Computed values

At the PBEsol+D3(BJ) level, InPbBi (Cm) shows a calculated electronic band gap of 0.00 eV.